Simulation summary

tungsten at the coincidence-lattice interface of copper (111) with the nitrogen-terminated (0001) face of WC-type TaN, solute coverage 1 atom per 0.66 nm², 4:3 coincidence cell, 30° rotation, TaN strained -0.6% and -0.6% by r2SCAN (remark: not checked against measurements; an idealized interface, with no sites tried inside the TaN; the two sides sheared, so it depends on the coverage; the fracture surfaces are metastable) → ΔE_seg (free surface) for a solute moving from a bulk Cu substitutional site onto the TaN fracture surface, negative if bound -2.79 eV
initially clean, unterminated 4H-SiC(11-20) after adsorbing 0.9 nm⁻² of S, removal of one surface atom as SiS(g), in-plane supercell area: 1.07 nm2 by RPBE//r2SCAN+rVV10 (remark: not checked against measurements; an upper bound) → energy cost of removal at the easiest site found, with any ligands abstracted from the surface 3.82 eV
reaction AlH3(N(CH3)3)* → AlH2(N(CH3)3)* + H* on Al/Co-terminated CoAl(110) precovered with 6.6 CO per nm², periodic surface cell of 0.91 square nanometres by harmonic transition-state theory on rev-vdW-DF2 (remark: this method missed its lab check on clean surfaces' barriers; the saddle has no imaginary mode on a rigid slab; may be too fast, as any rise to the separated fragments isn't counted) → base-10 logarithm of the forward reaction rate constant in s⁻¹ at 200 °C 2.7, base-10 logarithm of the forward reaction rate constant in s⁻¹ at 300 °C 4.5, base-10 logarithm of the forward reaction rate constant in s⁻¹ at 400 °C 5.7, common logarithm of the reaction probability per surface collision from the gas phase at 300 °C, layer blocking not included 0.0
pristine Cu2O (111) facet, Si atom (bonded to 2 N and 2 C) of intact adsorbed SiMe2(NMe2)2, coverage = 0.81/nm2 by r2SCAN ΔSCF on r2SCAN+rVV10 geometries (remark: its lab check passed, but had no case like this; another termination may be more stable; the surface is metastable, as it has a lower form) → BE(Si 2p3/2) relative to E_vac of the surface prior to adsorption (single-line experimental calibration) 106.65 eV
Al(N(CH3)2)3 adsorbed on the Al-terminated Ni2Al3(10-11) surface by optB88-vdW//rev-vdW-DF2 (remark: the same calculation in rev-vdW-DF2 missed its lab check on binding energies) → harmonic free energy of adsorption at 10 Pa and 200 °C -1.76 eV, harmonic free energy of adsorption at 10 Pa and 300 °C -1.45 eV, harmonic free energy of adsorption at 10 Pa and 400 °C -1.15 eV
C (Fd-3m), Si on C's site next to a vacancy of C, net spin 1 μB at charge +1 and 2 μB at charge 0 by HSE06 → ΔQ (+1/0) 0.47 amu^½ Å, maximum ionic displacement between the +1 and 0 charge states 0.08 Å
ordered In0.25Al0.75P (P-43m), interstitial Cl atom, ordered alloy by r2SCAN with HSE06 band edges (remark: a lower state may be missing; the guest may have taken a host atom's site; a charge may not be stable; an unsure finite-size correction; the host's gap may be too narrow) → (3+/+) thermodynamic transition level above the valence band edge 0.02 eV, (3+/+) thermodynamic transition level below the conduction band edge 2.39 eV
Ti(0001) surface, no adsorbates or surface termination groups, reaction NH3 → NH2* + H* (dissociative adsorption), 1.19 nm² simulation cell by RPBE//r2SCAN+rVV10 (remark: r2SCAN+rVV10 missed its lab check on barriers; its electronic state is in doubt; r2SCAN+rVV10's magnetism here may be an artefact) → activation barrier from the adsorbed state 0.60 eV, apparent barrier referenced to separated reactants -0.05 eV, barrier for the reverse reaction 1.72 eV
clean wurtzite ZnO(10-10), adsorbed product of the step TiCl3* → TiCl2* + Cl* (earlier: TiCl4 dissociates at its bond to Cl), coverage = 0.75/nm2 by r2SCAN on r2SCAN+rVV10 geometries (remark: the product may have lower forms) → ΔE_vac (adsorbate-covered minus adsorbate-free surface) 0.43 eV
InGaZnO4 (P2/m), Rh on Ga's site, Ga and Zn ordered in rows, charge 0, spin 1, about Cs symmetry, nucleus: Zn with 4 O at 1.97 to 1.99 Å, 3.36 Å from the atom with the most spin, mean of 2 alike by DD-PBE0 on HSE06 geometries (remark: the isotropic part lacks core polarization) → a_iso(⁶⁷Zn) 1.97 MHz, ⁶⁷Zn anisotropic hyperfine constant b (A∥ = a + 2b) 0.50 MHz
amorphous In-Zn oxide (In:Zn = 1:5), Zn atom (bonded to 5 O; to 4 O without the defect; 3.71 Å from the defect) at an O vacancy (charge 0; the missing O was bonded to 1 In and 3 Zn; nearest metals In at 2.1 Å, Zn at 2.2 Å, Zn at 2.5 Å, Zn at 2.7 Å and Zn at 3.1 Å) by r2SCAN (remark: such values missed their lab check; a learned potential made the glass; it may ionize in a larger cell) → ⁶⁷Zn quadrupolar coupling constant C_Q -24.3 MHz, electric field gradient asymmetry parameter 0.06
wurtzite-type BeO with zinc substituted on 50% of the cation sites, no applied stress, one quasirandom Be24Zn24O48 supercell, single-domain homogeneous reversal by way of the h-BN-type structure by r2SCAN+rVV10 → spontaneous polarisation along c, taken as half the switched charge 100.8 μC/cm2, average relative displacement of anions and cations on polarization reversal 1.147 Å, effective anion charge averaged over the switching path -1.99 e
cubic SrTiO3 (Pm-3m) with Cl on 1.23% of the O sites (6.2×10²⁰ cm⁻³), periodic array of neutral dopants, at the undoped r2SCAN lattice, no spin-orbit coupling by TASK on r2SCAN geometries (remark: the same calculation in HSE06 missed its lab check; forms that distort the whole host were lower) → optical effective mass of the undoped host in the rigid-band approximation at the same electron concentration 0.748 m_0, unscreened ħω_p (undoped host, rigid bands, same electron concentration) 1.07 eV
BN (F-43m), interstitial B, net spin 0 μB at charge +1 and 1 μB at charge 0, in a metastable form at charge +1 by r2SCAN (remark: the carrier changes its orbital on the way; one vibration describes it poorly; from an extrapolated curve; such barriers missed their lab check, and real ones can be far lower) → height of the crossing point above the initial-state minimum in the configuration coordinate diagram, electron capture at q = +1 0.11 eV, classical hole trapping barrier from configuration-coordinate potential energy curves, defect charge 0 before capture 0.54 eV
isolated F adatom on a freestanding 2H-phase WSe2 monolayer biaxially stretched by 2% by rev-vdW-DF2 → equilibrium charge state at midgap -1 e
zinc-blende ZnS(110) with one H2S per top-layer Zn, one third dissociated to SH + H, C atom (in C2H6Al; bonded to 3 H and Al; one of 2 alike) of the adsorbed product of the step S-H* + AlMe3 → S-AlMe2* + CH4, coverage = 0.82/nm2 by PBEsol ΔSCF on r2SCAN+rVV10 geometries (remark: not checked against measurements; the surface is metastable, as it has a lower form; the product may have lower forms) → C 1s XPS chemical shift vs. gas-phase Al(CH3)3 (its C bonded to 3 H and Al) -1.39 eV